{"compound": "wurtzite AlN with Sc replacing Al at the 180° domain wall on (213̄0)", "system": "an IDB* with a kink every 2½ cells, whose step moves those kinks, at +4% biaxial strain across the polar axis, charge 0, one defect per 83 Å² of wall", "method": "r2SCAN+rVV10", "remark": "not checked against measurements", "ΔE‡ of the domain-wall step through the defect, easier direction [eV]": 0.507, "harder-direction activation barrier for a domain-wall step across the defect [eV]": 0.513, "overall energy barrier for the domain wall to pass the defect, easier direction [eV]": 0.821, "largest overall uphill energy for the domain wall to get past the defect, harder of the two directions [eV]": 0.867, "intrinsic domain-wall motion barrier (no defect) for the same wall area [eV]": 0.665}
{"compound": "the reaction RhCl(PF3)2* → Rh(PF3)2* + Cl* on Rh(111) precovered with 5.7 NH per nm²", "system": "1.57 nm² cell", "method": "harmonic transition-state theory on r2SCAN+rVV10//rev-vdW-DF2", "remark": "the same calculation in rev-vdW-DF2 missed its lab check on clean surfaces' barriers; the slab's lower magnetic state isn't used; may be too fast, as any rise to the separated fragments isn't counted", "base-10 logarithm of the forward reaction rate constant in s⁻¹ at 200 °C": 8.4, "base-10 logarithm of the forward reaction rate constant in s⁻¹ at 300 °C": 9.2, "base-10 logarithm of the forward reaction rate constant in s⁻¹ at 400 °C": 9.7, "decadic logarithm of the reactive sticking coefficient at 300 °C in the absence of blocking by the layer": 0.0}
{"compound": "α-In₂Se₃ monolayer", "system": "at -1% biaxial strain, relaxed from a polar start, fourfold metal below and sixfold above", "method": "PBEsol", "remark": "not checked against measurements; another form is lower than the polar one", "valence band edge Ev relative to the vacuum above the top surface [eV]": -6.269, "EC − E_vac,top [eV]": -5.450}
{"compound": "(Li, Ga) co-doped layered hexagonal ZnO with 4.17% Li and 4.17% Ga on the cation sites, layers held flat", "system": "stress-free, one quasi-random Zn44Li2Ga2O48 cell", "method": "HSE06 on r2SCAN+rVV10 geometries", "remark": "not checked against measurements", "ΔE relative to wurtzite [meV per formula unit]": 119.5}